Formula	Space group	System	Functional	Remark	²⁷Al C_Q [MHz]
wurtzite AlN	P63mc	Ti on Al's site next to Y on Al's site, charge -1, spin 1, about Cs symmetry, nucleus: Al with 4 N at 1.81 to 1.92 Å, 3.32 Å from the atom with the most spin, mean of 2 alike	DD-PBE0 on HSE06 geometries	the sign means little, as η is near 1	5.94